HSE06 gives an O vacancy with added F near the interface of orthorhombic Hf0.5Zr0.5O2(100) on amorphous SiO2 (in orthorhombic Hf0.5Zr0.5O2, 0.3 Å from interface 1) (remark: one site in one model; a metastable level; this method missed its lab check) a trap level E_t(0/-1) referenced to E_V of orthorhombic Hf0.5Zr0.5O2 of 5.57 eV.